Computed values

formula	space group	case	method	remark	result
(010) K2CuNbSe4 surface	Fddd	13.4 Å film	HSE06	-	electron affinity 3.04 eV
In8As3Sb5	R3m	neutral In vacancy (site 6 of 8), 48-atom cell	r2SCAN+D3(BJ)-ATM	doubtful	net spin moment of the cell 0.377 μB; largest spin moment on one atom 0.060 μB
TaRuPd2	P4/mmm	Mn-on-Ru substitution, 1 in 8	optPBE-vdW	doubtful: it includes the strain energy of another functional's geometry	substitution energy 0.14 eV
(100) LaIr2Ge2 surface	P4/nmm	4.3 Å film	optB88-vdW	-	density of states within about 0.2 eV of the Fermi level 0.489 states/eV per atom
(100) Li2BaAs2 surface	I4/mmm	13.5 Å film	HSE03	-	calculated band gap 0.76 eV
(110) NaCl-type DyS surface	-	7.8 Å film	PBEsol	not the ground state	mean distance to the nearest neighbour 2.701 Å; distance between the film's outermost nuclei 5.986 Å; shortest distance between two atoms 2.643 Å
BaNiO2	-	film, in (100) orientation,, about 14 Å thick, with Se for the outermost O	vdW-DF-cx	-	density of states within about 0.2 eV of the Fermi level 0.318 states/eV per atom; spin polarisation near the Fermi level 13.08 %; largest spin moment on one atom 0.092 μB
Ba2IrNiO6	Fm-3m	-	r2SCAN	-	largest spin moment on one atom 1.734 μB
Sr4Mg3Ag	P4/mmm	-	r2SCAN+rVV10	-	volume 34.3 Å³ per atom
Co5Pt4	I4/mmm	-	HSE06	-	largest spin moment on one atom 2.330 μB
V3Cr	P4/mmm	(110) surface, 8.2 Å film	r2SCAN	-	surface energy 2.80 J/m²
(010) CaMg2Rh surface	Pnma	11.7 Å film	r2SCAN	doubtful	density of states within about 0.2 eV of the Fermi level 0.452 states/eV per atom